First-principles data

[DFT (r2SCAN)] Ir₂USi₂ [I4/mmm], Sr-for-U substitution (Sr_U), 1/6 substitution (remark: doubtful: it includes the strain energy of another functional's geometry): substitution energy = 0.22 eV
[DFT (r2SCAN)] Ni6Au2Cu2In5 [P3m1], Co substituting for Ni (site 2 of 6), 1 in 18: substitution energy = 0.56 eV
[TM] Pt₂SnTiSe₈ [P1̄], Sb-for-Se substitution (Sb_Se) (site 4 of 4), 1/16 substitution (remark: doubtful: it includes the strain energy of another functional's geometry): substitution energy = 1.37 eV
[hybrid DFT (HSE06)] Rb2KAu3Bi2 [R-3m], Te substituting for Bi, 1 in 8 (remark: doubtful): substitution energy = -0.21 eV
[rev-vdW-DF2] Mo₈Ta₃ [C2/m], Nb-for-Ta substitution (Nb_Ta) (site 2 of 2), 1/9 substitution (remark: doubtful: it includes the strain energy of another functional's geometry): substitution energy = 0.20 eV
[DFT (PBEsol)] AlPd₂ [Pnma], Sb-for-Pd substitution (Sb_Pd) (site 2 of 2), 1/16 substitution: substitution energy = 1.47 eV
[DFT (r2SCAN)] MgHgS2 [I-42d], Cl substituting for S, 1 in 16: substitution energy = 0.18 eV
[SG4] GaIn₇AsSb₇ [Cm], S-for-Sb substitution (S_Sb) (site 1 of 7), 1/21 substitution (remark: doubtful: it includes the strain energy of another functional's geometry): substitution energy = -0.44 eV
[DFT-LDA] In3Ga3N5As [P3m1], C substituting for N (site 2 of 5), 1 in 20 (remark: doubtful: it includes the strain energy of another functional's geometry): substitution energy = 2.55 eV
[DFT (PBEsol)] TaTe2, Bi substituting for Ta in a sheet, 1 in 12: substitution energy = 1.58 eV
[DFT (r2SCAN)] skutterudite IrAs₃, Pd-for-Ir substitution (Pd_Ir), 1/8 substitution: substitution energy = 1.55 eV
[DFT-LDA] keatite (SiO₂), As-for-Si substitution (As_Si) (site 1 of 2), 1/12 substitution (remark: doubtful: it includes the strain energy of another functional's geometry): substitution energy = 6.68 eV
[MACE-MPA-0 (machine-learned potential)] RhLaBa₂O₆ [Fm3̄m], Cl-for-O substitution (Cl_O), 1/18 substitution: substitution energy = 0.79 eV
[r2SCAN+D3(BJ)] Hf₂O [Pnnm], Se-for-O substitution (Se_O), 1/8 substitution: substitution energy = 5.12 eV
[DFT (PBEsol)] HgBeS₂ [P4̄m2], Al-for-Be substitution (Al_Be), 1/8 substitution: substitution energy = 0.68 eV
[hybrid DFT (HSE06)] Sc₂C [P3̄m1], Re-for-Sc substitution (Re_Sc), 1/18 substitution: substitution energy = 1.45 eV
[DFT-LDA] Hf₄BN₂ [Cmcm], O-for-N substitution (O_N), 1/12 substitution (remark: doubtful: it includes the strain energy of another functional's geometry): substitution energy = -1.42 eV
[LAK] HfGe2SiO8 [C2/m], Sn substituting for Ge, 1 in 4 (remark: doubtful: it includes the strain energy of another functional's geometry): substitution energy = 0.14 eV
[r2SCAN+rVV10] CsSiTe₃ [Cc], Bi-for-Si substitution (Bi_Si) (site 1 of 2), 1/8 substitution (remark: doubtful: it includes the strain energy of another functional's geometry): substitution energy = 1.08 eV
[PET-MAD-S 1.6 (machine-learned potential)] Nb5Ir4Rh [P4/mmm], Pd substituting for Rh, 1 in 4: substitution energy = 0.26 eV
[r2SCAN+D4] Na2TlPO4 [I-42m], N substituting for O, 1 in 16 (remark: doubtful: it includes the strain energy of another functional's geometry): substitution energy = 4.97 eV
[hybrid DFT (HSE06)] Al₄Nb₂Y [I4/mmm], W-for-Nb substitution (W_Nb), 1/8 substitution: substitution energy = 0.53 eV
[hybrid DFT (HSE06)] La₈P₃NS₃ [R3̄m], Se-for-P substitution (Se_P), 1/6 substitution (remark: doubtful: it includes the strain energy of another functional's geometry): substitution energy = -0.81 eV
[DFT (r2SCAN)] hexagonal YSi₂, Al-for-Si substitution (Al_Si), 1/24 substitution: substitution energy = -0.22 eV
[hybrid DFT (HSE06)] Ti2MoCo [Fm-3m], V substituting for Ti, 1 in 16: substitution energy = 0.00 eV
[OFR2] Ga₂VNb₃C₂ [P3m1], Ge-for-Ga substitution (Ge_Ga) (next to 6 Ga, 3 Nb and 3 V), 1/8 substitution (remark: doubtful: it includes the strain energy of another functional's geometry): substitution energy = 0.02 eV
[rVV10] Bi₂Te [P3̄m1], Sb-for-Bi substitution (Sb_Bi) (site 2 of 3), 1/24 substitution: substitution energy = 0.27 eV
[r2SCAN+SOC] Cs2PdBi2 [C2/c], Ba substituting for Cs (18-fold site), 1 in 12 (remark: doubtful: it includes the strain energy of another functional's geometry): substitution energy = -0.19 eV
[MACE-MPA-0 (machine-learned potential)] TaSiTe [P4/nmm], Br substituting for Te, 1 in 8 (remark: doubtful: it includes the strain energy of another functional's geometry): substitution energy = 0.20 eV
[rev-vdW-DF2] CaNiAsN [P4/nmm], Sr substituting for Ca, 1 in 8 (remark: doubtful: it includes the strain energy of another functional's geometry): substitution energy = 0.21 eV
[r2SCAN+D3(BJ)-ATM] Cu2HgSnS4 [I-42m], Ge substituting for Cu, 1 in 8: substitution energy = 2.25 eV
[MS-B86bl] In4Ga2PAs5 [C2], Sn substituting for In (next to 3 As and 1 P), 1 in 12 (remark: doubtful: it includes the strain energy of another functional's geometry): substitution energy = 0.66 eV